First-principles data

When FeGaMn (space group I4mm) is calculated with AM05, the D(E) averaged from about 0.4 eV below to about 0.4 eV above E_F is 0.907 states/eV per atom, the DOS spin polarization near E_F is 9.01 % and the highest spin magnetic moment among all atomic sites is 0.717 μB.

When a neutral vacancy on the silicon sublattice (V(Si)) (site 5 of 5) in GeRu8Si7 (space group P4/mmm) (32-site supercell) is calculated with r2SCAN meta-GGA, the D(E) averaged from about 0.4 eV below to about 0.4 eV above E_F is 0.248 states/eV per atom.

We ran OFR2 on AlGaPdRu (space group F-43m) and found that its D(E) averaged from about 0.4 eV below to about 0.4 eV above E_F is 0.362 states/eV per atom.

We ran SG4 on Sc5Si3 (space group P63/mcm) and found that its D(E) averaged from about 0.4 eV below to about 0.4 eV above E_F is 0.702 states/eV per atom.

We ran DFT (PBEsol) on Fe6Cr2MoMn3 (space group Immm) and found that its D(E) averaged from about 0.4 eV below to about 0.4 eV above E_F is 1.078 states/eV per atom, its DOS spin polarization near E_F is 40.97 %, its Voigt–Reuss–Hill shear modulus is 94.60 GPa, its aggregate Young's modulus Y (VRH) is 251.7 GPa, its max. Γ phonon freq. (computed cell) is 309.7 cm^-1 and its highest spin magnetic moment among all atomic sites is 2.308 μB.

When Al3Ca2Ge2PdSr (space group Amm2) is calculated with HSE06 hybrid DFT, the D(E) averaged from about 0.4 eV below to about 0.4 eV above E_F is 0.343 states/eV per atom, the Voigt–Reuss–Hill shear modulus is 47.58 GPa, the aggregate Young's modulus Y (VRH) is 114.6 GPa, the max. Γ phonon freq. (computed cell) is 306.3 cm^-1, the alloy formation enthalpy from the P-62m parent compounds Ca3PdAl3Ge2 and Sr3PdAl3Ge2 is 5.770 meV/atom and the isotropic Poisson ratio (VRH) is 0.205.

When zinc incorporated on the nickel sublattice (Zn(Ni)) (14-fold site) in BNi3 (space group Cmcm) (1-in-18 replacement) is calculated with HSE06 hybrid DFT, the D(E) averaged from about 0.4 eV below to about 0.4 eV above E_F is 0.382 states/eV per atom.

We ran SG4 on B2Mo3 (space group P4/mbm) and found that its D(E) averaged from about 0.4 eV below to about 0.4 eV above E_F is 0.521 states/eV per atom.

We ran TM on a neutral vacancy on the hafnium sublattice (V(Hf)) (14-fold site) in Hf3InRh4 (space group R-3m) (32-site supercell) and found that its D(E) averaged from about 0.4 eV below to about 0.4 eV above E_F is 0.663 states/eV per atom.

We ran DFT (PBEsol) on Co substituting for Cu (12-fold site) in Hf3Cu4Si2 (space group P-62m) (1 in 12) and found that its D(E) averaged from about 0.4 eV below to about 0.4 eV above E_F is 0.384 states/eV per atom.

We ran rev-vdW-DF2 on a neutral vacancy on the niobium sublattice (V(Nb)) (site 3 of 4) in C3Nb4Ta2 (space group Cm) (27-site supercell) and found that its D(E) averaged from about 0.4 eV below to about 0.4 eV above E_F is 0.501 states/eV per atom.

We ran HSE06+D3(BJ) on NbS5Te3W3 (space group P3m1) and found that its D(E) averaged from about 0.4 eV below to about 0.4 eV above E_F is 0.232 states/eV per atom.